Simulation summary

product state of O-H* + Ru(C6H6)(chd) → O-Ru(C6H6)(chd·H)* on a-TiO2 at 4.1 OH nm⁻², reaction Ru(C6H6)(chd·H)* + H2 → RuH(C6H6)* + chd·H2, 1.46 nm² cell, gas at 10 Pa | transition-state theory on optB88-vdW//r²SCAN+rVV10 (remark: not checked against measurements; one patch of a glass that a learned potential made) | Arrhenius activation energy for product desorption into the gas phase at 250 °C: 0.62 eV | log10 k_des (k_des in s⁻¹) for the gaseous product at 250 °C: 10.6
Si(110), with one H on each top Si atom, reaction Si-H* + RuCp2 → Si-Ru(C5H5)* + CpH (RuCp2 = bis(cyclopentadienyl)ruthenium), 1.25 nm² cell | HSE06-D3(BJ)//r²SCAN+rVV10 with a ωB97M-V cluster correction (remark: r2SCAN+rVV10 missed its lab check on barriers) | ETS relative to the separated reactants: 2.38 eV
clean Ru(0001) surface, reaction [C2F3O2]* + HfCl4 → Cl* + [C2F3O2]HfCl3* at a full inhibitor layer of CF3COOH (bound by CF3COOH → C2O2F3* + ½ H2; 6.3 per nm²), 1.57 nm² cell, gas at 10 Pa | transition-state theory on optB88-vdW//r²SCAN+rVV10 (remark: not checked against measurements; from a constrained structure, not a true saddle; the top may be a constrained point on the way into the layer; with estimated vibrations) | log₁₀ of the net reaction rate per surface site (s⁻¹) at 150 °C, side reactions ignored: -23.9 | log₁₀ of the net reaction rate per surface site (s⁻¹) at 250 °C, side reactions ignored: -19.4 | log₁₀ of the net reaction rate per surface site (s⁻¹) at 350 °C, side reactions ignored: -16.3
TiN(100) (clean surface), reaction SiMe2(C2H4CF3)(NMe2) → SiMe2(C2H4CF3)* + NMe2* (SiMe2(C2H4CF3)(NMe2) = (dimethylamino)dimethyl(3,3,3-trifluoropropyl)silane), 1.16 nm² cell, gas at 10 Pa | transition-state theory on optB88-vdW//r²SCAN+rVV10 (remark: r2SCAN+rVV10 missed its lab check on sticking probabilities; with estimated vibrations) | log10 k_fwd (k_fwd in s⁻¹, adsorbed reactant) at 250 °C: 0.8
OH-terminated amorphous HfO2 (6.7 OH nm⁻²), reaction OctPO3H2 → C8H18O3P* + H* (by O-H scission; OctPO3H2 = octylphosphonic acid), 2.39 nm² cell | r²SCAN+rVV10 (remark: this method missed its lab check on barriers; a lower path may exist; one patch of a glass that a learned potential made) | reaction barrier from the adsorbed state: 0.03 eV | ETS relative to the separated reactants: -2.36 eV
OH-terminated amorphous SiO2 (4.1 OH nm⁻²), reaction Si(OH)(OtBu)3 → C12H27O4Si* + H* (by O-H scission, and then H2O leaves to the gas; Si(OH)(OtBu)3 = tris(tert-butoxy)(hydroxy)silane) at a full inhibitor layer of (dimethylamino)trimethylsilane (bound by SiMe3(NMe2) + H* → SiC3H9* + C2H7N; 2.8 per nm²), 1.45 nm² cell | r²SCAN+rVV10 (remark: not checked against measurements; one patch of a glass that a learned potential made; the slab has a lower form) | ΔE_rxn (separated reactants → adsorbed products): 1.96 eV | reaction energy between isolated reactants and isolated products: 2.13 eV
amorphous Al2O3 with no terminating surface groups, reaction Ru(tmm)(CO)3 → Ru(tmm)(CO)2* + CO (Ru(tmm)(CO)3 = tricarbonyl(trimethylenemethane)ruthenium) at a full inhibitor layer of aniline (bound by aniline → C6H6N* + H*; 2.7 per nm²), 1.11 nm² cell | r²SCAN+rVV10 (remark: an unconfirmed saddle; one patch of a glass that a learned potential made) | transition-state Bader charge of the reacting O atom: -1.67 e | transition-state Bader charge of the reacting Ru atom: 0.81 e | transition-state Bader charge of the reacting C atom: 1.19 e
OH-covered Cu2O(100) (5.6 bridging OH per nm²), a model for native Cu oxide, reaction Ru(cymene)(chd) → C16H21Ru* + H* (by C-H scission, and then H2O leaves to the gas, taking the surface's OH with it; Ru(cymene)(chd) = (1,3-cyclohexadiene)(p-cymene)ruthenium), 1.43 nm² cell | r²SCAN+rVV10 (remark: this method missed its lab check on barriers; a lower path may exist; crowded by its periodic images) | reaction barrier from the adsorbed state: 1.56 eV
clean W(110) surface, reaction C9H13O3Si* + H2O → SiPh(OMe)3 + OH* at a full inhibitor layer of trimethoxy(phenyl)silane (bound by SiPh(OMe)3 → SiC9H13O3* + ½ H2; 1.3 per nm²), 1.48 nm² cell | r²SCAN+rVV10 (remark: this method missed its lab check on layers' densities and losses; a higher saddle may lie on the way; crowded by its periodic images; some of the layer's molecules broke further as it was packed) | ETS relative to the separated reactants: -0.04 eV
disordered RuO2 layer on Ru(0001), with 3.8 OH per nm² (a model of ruthenium's native oxide), reaction O-H* + Ru(tmm)(CO)3 → O-Ru(CO)3(tmm·H)* (Ru(tmm)(CO)3 = tricarbonyl(trimethylenemethane)ruthenium) at a full inhibitor layer of 3-hexyne (bound by hexyne → C6H10*; 0.6 per nm²), 1.57 nm² cell | optB88-vdW//r²SCAN+rVV10 (remark: not checked against measurements; its electronic state is in doubt; one patch of a glass that a learned potential made) | ΔE_rxn (separated reactants → adsorbed products): -1.55 eV
β-phase Si3N4(0001) covered by 6.0 OH and 6.0 NH per nm², reaction O-H* + Mo(PhEt)2 → O-Mo(PhEt)(PhEt·H)* (Mo(PhEt)2 = bis(ethylbenzene)molybdenum), 1.50 nm² cell | rev-vdW-DF2//r²SCAN+rVV10 (remark: not checked against measurements; the slab has a lower form) | ΔE_rxn (separated reactants → adsorbed products): -0.21 eV
dimerized Ge(100)-(2×1) surface saturated with one H atom per dimer atom, MoCl5 adsorbed, 1.28 nm² cell | transition-state theory on rev-vdW-DF2//r²SCAN+rVV10 (remark: not checked against measurements; an electron probably moves on adsorption) | Arrhenius Ea for molecular desorption at 250 °C: 0.76 eV | log10(k_des/s⁻¹) for molecular desorption at 150 °C: 7.9 | log10(k_des/s⁻¹) for molecular desorption at 250 °C: 9.6 | log10(k_des/s⁻¹) for molecular desorption at 350 °C: 10.8 | log10(k_des/s⁻¹) for molecular desorption at 450 °C: 11.6
distorted cubic TaN(100), bare, reaction MoO2Cl2 → MoO2Cl* + Cl* at a full inhibitor layer of bis(dimethylamino)dimethylsilane (bound by SiMe2(NMe2)2 → SiC4H12N* + C2H6N*; 1.3 per nm²), less one molecule per cell,, 1.54 nm² cell, gas at 10 Pa | transition-state theory on rev-vdW-DF2//r²SCAN+rVV10 (remark: not checked against measurements; its electronic state is in doubt; other bonds change too; the ideal slab's distortion is peculiar to this cell; with estimated vibrations) | log₁₀ of the net reaction rate per surface site (s⁻¹) at 250 °C, side reactions ignored: 3.3 | log₁₀ of the net reaction rate per surface site (s⁻¹) at 400 °C, side reactions ignored: 2.8 | log₁₀ of the net reaction rate per surface site (s⁻¹) at 550 °C, side reactions ignored: 2.5
clean Ir(111) surface, HfCl4 adsorbed on a full inhibitor layer of (dimethylamino)trimethylsilane (bound by SiMe3(NMe2) → SiC5H14N* + ½ H2; 1.9 per nm²), 1.59 nm² cell | r²SCAN+rVV10 (remark: the inhibitors move aside, over an unknown barrier) | nearest-neighbor distance from the molecule's Cl to surface Ir: 2.45 angstrom | nearest-neighbor distance from the molecule's Hf to surface Ir: 2.69 angstrom | z-position of the precursor Hf relative to the top heavy atom of the undisturbed layer: -2.6 angstrom | net Bader charge of the adsorbed molecule: -0.22 e
amorphous WO3 with 4.1 OH per nm² (a model of tungsten's native oxide), carrying the product of O-H* + Ru(dmpd)2 → O-Ru(dmpd)* + Hdmpd, H2 adsorbed, 1.46 nm² cell | transition-state theory on HSE06-D3(BJ)//r²SCAN+rVV10 (remark: not checked against measurements; one patch of a glass that a learned potential made; the precursor's own reaction is doubtful) | Arrhenius Ea for molecular desorption at 250 °C: 0.48 eV | log10(k_des/s⁻¹) for molecular desorption at 150 °C: 9.9 | log10(k_des/s⁻¹) for molecular desorption at 250 °C: 11.0 | log10(k_des/s⁻¹) for molecular desorption at 350 °C: 11.7 | log10(k_des/s⁻¹) for molecular desorption at 450 °C: 12.2
bare Cu(111), reaction HfCl4 → HfCl3* + Cl* at a full inhibitor layer of butylamine (bound by BuNH2 → C4H10N* + ½ H2; 6.1 per nm²), 1.48 nm² cell, gas at 10 Pa | transition-state theory on optB88-vdW//r²SCAN+rVV10 (remark: not checked against measurements; an inhibitor lifts off the surface, over an unknown barrier; from a constrained structure, not a true saddle; includes a rearrangement of the surface; the inhibitors move aside, over an unknown barrier; the top may be a constrained point on the way into the layer; with estimated vibrations) | kB T² d ln k/dT for the reaction from the adsorbed state at 250 °C: 0.98 eV | log10 k_fwd (k_fwd in s⁻¹, adsorbed reactant) at 250 °C: 2.6 | log10 of the reaction probability per surface collision at 250 °C: -11.0
hydroxylated rutile SnO2(110), with 4.7 terminal OH and 4.7 bridging OH per nm², reaction O-H* + Ru(tmm)(CO)3 → O-Ru(CO)3(tmm·H)* (Ru(tmm)(CO)3 = tricarbonyl(trimethylenemethane)ruthenium) at a full inhibitor layer of (dimethylamino)trimethylsilane (bound by SiMe3(NMe2) + H* → SiC3H9* + C2H7N; 2.3 per nm²), less one molecule per cell,, 1.29 nm² cell, gas at 10 Pa | transition-state theory on HSE06-D3(BJ)//r²SCAN+rVV10 (remark: not checked against measurements; sensitive to the slab's thickness; with estimated vibrations) | kB T² d ln k/dT for the reaction from the adsorbed state at 250 °C: 1.33 eV | log10 k_fwd (k_fwd in s⁻¹, adsorbed reactant) at 250 °C: -0.1 | log10 of the back-reaction rate constant in s⁻¹ at 250 °C: 2.2 | log₁₀ of the forward reaction rate per surface site (s⁻¹) at 250 °C, back reaction ignored: -7.2
model of the native oxide film on cobalt, wurtzite CoO(0001) with bridging OH at a surface density of 5.7 nm⁻², reaction O-H* + Mo(cht)(CO)3 → O-Mo(CO)3(cht·H)* (Mo(cht)(CO)3 = tricarbonyl(cycloheptatriene)molybdenum), 1.40 nm² cell | r²SCAN+rVV10 (remark: this method missed its lab check on barriers) | ETS relative to the separated reactants: -0.13 eV
clean Mo(110) surface, MoF6 adsorbed on a full inhibitor layer of (dimethylamino)trimethylsilane (bound by SiMe3(NMe2) → SiC5H14N* + ½ H2; 2.0 per nm²), 1.54 nm² cell | transition-state theory on r²SCAN+rVV10 (remark: not checked against measurements; with estimated vibrations) | Arrhenius Ea for molecular desorption at 400 °C: 2.69 eV | log10 of the frequency factor for molecular desorption in s⁻¹ at 400 °C: 16.2 | log10(k_des/s⁻¹) for molecular desorption at 250 °C: -9.7 | log10(k_des/s⁻¹) for molecular desorption at 400 °C: -3.9 | log10(k_des/s⁻¹) for molecular desorption at 550 °C: -0.3
amorphous Ta2O5 with 4.7 OH/nm² after O-H* + Ru(cymene)(chd) → O-Ru(cymene)(chd·H)*, H2 adsorbed, 1.27 nm² cell | transition-state theory on HSE06-D3(BJ)//r²SCAN+rVV10 (remark: not checked against measurements; one patch of a glass that a learned potential made; the slab has a lower form) | Arrhenius Ea for molecular desorption at 250 °C: 0.06 eV | log10(k_des/s⁻¹) for molecular desorption at 150 °C: 12.7 | log10(k_des/s⁻¹) for molecular desorption at 250 °C: 12.9 | log10(k_des/s⁻¹) for molecular desorption at 350 °C: 12.9 | log10(k_des/s⁻¹) for molecular desorption at 450 °C: 13.0
bare Co(0001), reaction [C4H7O]* + MoCl5 → Cl* + [C4H7O]MoCl4* at a full inhibitor layer of butanal (bound by butanal → C4H7O* + ½ H2; 6.1 per nm²), less one molecule per cell,, 1.47 nm² cell, gas at 10 Pa | transition-state theory on r²SCAN+rVV10 (remark: not checked against measurements; from a constrained structure, not a true saddle; the adsorbed precursor is ionized, so this holds only at about one per cell; the product can fall back, so it assumes a further step that takes 1 s; the reference layer relaxed to a lower form; the top may be a constrained point on the way into the layer; with estimated vibrations) | log₁₀ of the net reaction rate per surface site (s⁻¹) at 250 °C, side reactions ignored: -0.2 | log₁₀ of the net reaction rate per surface site (s⁻¹) at 400 °C, side reactions ignored: -3.3 | log₁₀ of the net reaction rate per surface site (s⁻¹) at 550 °C, side reactions ignored: -5.2
hydroxyl-covered hexagonal La2O3(0001) (OH coverage 10.0 nm⁻²), reaction O-H* + HfCl4 → O-HfCl3* + HCl at a full inhibitor layer of butanethiol (bound by BuSH + OH* → C4H9S* + H2O; 5.8 per nm²), 1.20 nm² cell, gas at 10 Pa | transition-state theory on ωB97M-V//r²SCAN+rVV10 (remark: not checked against measurements; a higher saddle may lie on the way; from a constrained structure, not a true saddle; other bonds change too; the slab has a lower form; the surface has many forms, and lower ones may exist; with estimated vibrations) | kB T² d ln k/dT for the reaction from the adsorbed state at 250 °C: 1.86 eV | log10 k_fwd (k_fwd in s⁻¹, adsorbed reactant) at 250 °C: -5.7 | log10 of the reaction probability per surface collision at 250 °C: -19.5
clean NiSi(010) facet (space group No. 62 in the Pnma setting, shortest lattice vector b), reaction MoCl5 → MoCl4* + Cl* at a full inhibitor layer of butanethiol (bound by BuSH → C4H9S* + H*; 4.4 per nm²), 1.13 nm² cell, gas at 10 Pa | transition-state theory on rev-vdW-DF2//r²SCAN+rVV10 (remark: not checked against measurements; each molecule is taken to wait as the bound ion; the adsorbed precursor is ionized, so this holds only at about one per cell; the slab has a lower form; with estimated vibrations) | log10 k_fwd (k_fwd in s⁻¹, adsorbed reactant) at 400 °C: -0.3
2×1 reconstruction of the Si0.5Ge0.5 (100) surface terminated with one hydrogen per dimerized atom, reaction MoOCl4 → MoCl4* + O*, 1.22 nm² cell, gas at 10 Pa | transition-state theory on rev-vdW-DF2//r²SCAN+rVV10 (remark: this method missed its lab check on sticking probabilities; a higher saddle may lie on the way; an electron probably moves on adsorption; one random arrangement of the alloy; other bonds change too; with estimated vibrations) | kB T² d ln k/dT for the reaction from the adsorbed state at 250 °C: 1.03 eV | log10 k_fwd (k_fwd in s⁻¹, adsorbed reactant) at 250 °C: 3.5 | log₁₀ of the forward reaction rate per surface site (s⁻¹) at 250 °C, back reaction ignored: -1.9